DFT results

rhombohedral HfZrCN (R3m) / r²SCAN / shear modulus of elasticity: 189 GPa / tensile modulus: 455 GPa
4H-barium manganite(20-23) / r²SCAN / surface energy per unit area: 1.17 J m-2